| Compound | Space group | Theory | Remark | Formation energy from the elements [eV/atom] |
|---|---|---|---|---|
| hexagonal Pt6TaGeSi | P-6 | LDA | doubtful: it includes the strain energy of another functional's geometry | -0.44 |